freestanding (11-20)-oriented film of wurtzite AlN (P63mc, 10 cation layers thick), 27 Å² surface cell, 4 H2O added to each of the top and bottom faces by r2SCAN+rVV10 (remark: this method missed its lab check) → specific surface energy (mean of both faces, relative to the crystal and free H2O at 0 K) -2.7 J m-2
(110)-cut slab of alpha-PbO2-type TiO2 (Pbcn) with 4 cationic layers and vacuum on both sides, Miller indices referred to a 4.5 × 5.5 × 4.9 Å cell, 2 HF adsorbed per 35 Å² surface cell on each side by r2SCAN+rVV10 (remark: not checked against measurements) → specific surface energy (mean of both faces, relative to the crystal and free HF at 0 K) -0.4 J m-2, E_ads per HF on the clean slab (negative if exothermic) -1.955 eV
Rh (Fm-3m), (7 5 -1) surface, unreconstructed, vicinal to (110) by r2SCAN+rVV10 on rescaled PBEsol geometries (remark: not checked against measurements; run without spin, though a magnetic state lies lower) → specific surface energy 3.1 J m-2
isolated slab with 6 metal-atom layers built from bulk antipolar Pbca ZrO2 in the (001) orientation, planes indexed in a 10.1 × 5.3 × 5.1 Å lattice, strained by +3% along both in-plane axes, bare surfaces by r2SCAN on r2SCAN+rVV10 geometries (remark: not checked against measurements; it may have no barrier to the lower form; only metastable) → specific surface energy (mean of both faces, relative to the equally strained crystal) 1.6 J m-2, total energy minus that of the strain-free bulk P21/c structure 572.2 meV per cation, magnitude of the vacuum-level offset between the two faces 0.01 eV
free-standing HfO2 slab (parent phase: tetragonal P42/nmc, orientation: (110), cation layers: 6), Miller indices referred to a 3.6 × 3.6 × 5.2 Å cell, 1 NH3 adsorbed per 26 Å² surface cell on each side by LDA on r2SCAN+rVV10 geometries (remark: not checked against measurements; it may have no barrier to the lower form; only metastable) → specific surface energy (mean of both faces, relative to the crystal and free NH3 at 0 K) 1.1 J m-2, energy measured from the monoclinic (P21/c) bulk and a reservoir of free NH3 at 0 K 416.7 meV per cation
freestanding (011)-oriented Hf0.5Zr0.5O2 thin film 8 cation layers thick, cut from the ferroelectric orthorhombic Pca2_1 phase, c-axis polarization, alternating hafnium and zirconium planes, uptake of 3 H2O per face, negative face gaining 1 H⁺ from the positive face, both per 37 Å² cell by one-shot HSE06 on r2SCAN+rVV10 orbitals and geometries (remark: not checked against measurements) → specific surface energy (mean of both faces, relative to the crystal and free H2O at 0 K) -0.1 J m-2, energy measured from the monoclinic (P21/c) bulk and a reservoir of free H2O at 0 K 44.5 meV per cation
substrate-free (01-11) slab of 6 cation planes cut from hexagonal La2O3 (space group P-3m1), 2×1, each face 1 × (O → 2 Cl) per 55 Å² cell, cell for indices 3.9 × 3.9 × 6.1 Å by one-shot HSE06 on r2SCAN+rVV10 orbitals and geometries (remark: not checked against measurements) → specific surface energy (mean of both faces, relative to the crystal and free HCl and H2O at 0 K) -0.3 J m-2, energy relative to the bulk hexagonal (P-3m1) phase and free HCl and H2O at 0 K -73.9 meV per cation, reaction energy ΔE_r of the pristine film with HCl, releasing H2O, per O replaced by 2 Cl (negative if favourable) -3.188 eV, ionisation potential shift relative to the clean slab (measured from the bulk valence band maximum, averaged over the two faces) 2.15 eV
unsupported 6-cation-layer slab model of the (100) surface of cubic fluorite CeO2 (Fm-3m), NH substituted for O on both faces, 1 per face per 29 Å² cell by PBEsol on r2SCAN+rVV10 geometries (remark: not checked against measurements) → specific surface energy (mean of both faces, relative to the crystal and free NH3 and H2O at 0 K) 2.3 J m-2, energy relative to the bulk cubic (fluorite, Fm-3m) phase and free NH3 and H2O at 0 K 696.8 meV per cation, formation energy per NH replacing one O of the pristine slab, using NH3 and producing H2O (negative if favorable) 1.169 eV